[r2SCAN meta-GGA] CaZrBi₂ (R3̄m), +2.4% uniaxial deformation along [11̄00]: average DOS within approximately ±0.2 eV of the Fermi level = 0.216 states/eV per atom, average Fermi velocity = 5.467 10⁵ m/s, total energy per atom referenced to zero strain = 3.154 meV atom⁻¹, stress along the uniaxial loading direction (positive for tension) = 1.430 GPa
[B3PW91] MgZn₃S₂Se₂ (Fmm2): calculated band gap = 3.27 eV
[DFT (PBEsol)] Ni₅Ag₃ (Cmmm): V/N = 12.7 A^3/atom
[r2SCAN meta-GGA] Mg₂CdZn₂O₅ (R3m): unit cell dimension a = 3.273 Å, c-axis lattice parameter = 40.80 Å, ρ_calc = 4.892 g/cm3, average nearest-neighbor distance ⟨d_NN⟩ = 1.981 Å
[r2SCAN meta-GGA] GaSbSSe3 (P1): calculated lowest direct band-gap energy E_dir = 1.741 eV
[r2SCAN meta-GGA] Al₃NAs₂ (I4̄m2), biaxial ε_∥ = +3%, (001) plane (remark: without LO-TO splitting): ω_max(Γ) = 486 cm-1
[PET-MAD-S 1.6 (machine-learned potential)] PbSi₃Ge₄ (R3m): V/N = 23.8 A^3/atom
[DFT (PBEsol)] TaPdS2 (R-3m): C13 = 88.37 GPa, C33 = 454.5 GPa, C44 = 24.49 GPa, isotropically averaged Drude plasma energy = 3.617 eV, intraband plasma frequency ω_p (E ∥ ab) = 4.108 eV, c-axis Drude plasma frequency = 2.344 eV
[HSE06 hybrid DFT] Ca₅B₃O₉F (Cm), +1.5% [010] uniaxial strain, lateral dimensions fixed: calculated lowest direct band-gap energy E_dir = 5.988 eV
[HSE06+D3] Bi2STeF2 (P3m1): V/N = 24.1 A^3/atom
[PET-OMat-S (machine-learned potential)] Al₄AsSb₃ (I4̄2m): bulk modulus K = 52 GPa
[HSE06 hybrid DFT] Pd₃Al (I4/mcm): C33 = 251.9 GPa, C44 = 61.24 GPa, Poisson's ratio (Voigt–Reuss–Hill average) = 0.352, aggregate compressional wave velocity V_P = 4.940 km s⁻¹, transverse wave speed c_T in a polycrystalline solid = 2.362 km s⁻¹, elastic-constant Debye temperature T_D = 323.8 K
[DFT (PBEsol)] BaSr₃Mg₂As₃P (Cm): formation energy = -1.06 eV atom⁻¹
[DFT (PBEsol)] InAl₄P₃As₂ (Imm2), under biaxial strain of -3.6% in the (001) plane, other dimensions fixed: lowest zone-center optical phonon frequency (negative if imaginary) = 56.24 cm-1
[N12-SX] Zn₂Hg₂Se₃Te (P3m1): calculated lowest direct band-gap energy E_dir = 0.546 eV, directional harmonic mean hole mass ⟨1/m_h*⟩⁻¹ = 0.153 m_e
[TPSS] Ra₄SrO₅ (I4/m), cell parameters taken from Ba₄SrO₅: calculated band gap = 1.85 eV